First-principles data

Task: estimate the rev-vdW-DF2 result for the band of the Si-O stretch of OH bonded to Si (mixed with the motion of the slab's own bonds; the lower in wavenumber of 2 such; 4 modes per cell) at the reacting site before the step O-H* + SiMe3(NEt2) → O-SiMe2(NEt2)* + CH4 on amorphous SiO2 surface model (OH coverage = 4.1 nm⁻²) (1.5 nm² per periodic cell) (remark: such values missed their lab check in r2SCAN+rVV10; one small patch, and a learned potential made the glass).
Answer: intensity-weighted band center in the harmonic approximation 935 cm-1

Task: estimate the rev-vdW-DF2 result for the band of the Mo-O stretch of OH bonded to Hf and Mo (one mode per cell) at the reacting site after the step O-MoF5* + H2O → O-MoF4(OH)* + HF (earlier: MoF6 binds at O-H and loses F as HF) on hydroxylated m-HfO2(-111) with 2.3 terminal and 2.3 bridging OH groups per nm² (1.3 nm² per periodic cell) (remark: such values missed their lab check in r2SCAN+rVV10; other bonds also changed, which the equation doesn't show; the product may have lower forms).
Answer: ω_harm 486 cm-1